Computed values

With PBE0-D3(BJ)//ωB97X-D3(BJ), we obtain for the gas-phase dissociative ionization e⁻ + InMe(dmp) → InMe + dmp⁺ (rearranged) + 2 e⁻ (dmp: 3-dimethylaminopropyl) (remark: not checked against measurements) a thermochemical threshold energy at 0 K of 6.53 eV.

Calculations on the gas-phase reaction e + GeH3(SH) → GeH2(SH) + H⁺ + 2e with B2GP-PLYP-D3(BJ)//ωB97X-D3(BJ) (remark: not checked against measurements) yield a thermochemical threshold energy at 0 K of 16.95 eV.

With r2SCAN-D4//ωB97X-D3(BJ), we obtain for the gas-phase dissociative ionization e⁻ + GaMe2(SH) → GaMe(SH) + CH3⁺ + 2 e⁻ (remark: not checked against measurements) a thermochemical threshold energy at 0 K of 13.08 eV.

Calculations on the gas-phase dissociative electron attachment e⁻ + Zr(OiPr) → Zr⁻ + OiPr with PBE0-D3(BJ)//ωB97X-D3(BJ) (remark: not checked against measurements; an atom's spin-orbit lowering may be too small) yield a thermochemical threshold energy at 0 K of 4.21 eV.